UNa₂P₂ (space group P3̄m1), face: (0 0 1) by r²SCAN → proportion of the equilibrium crystal habit covered by {0001} faces 49 %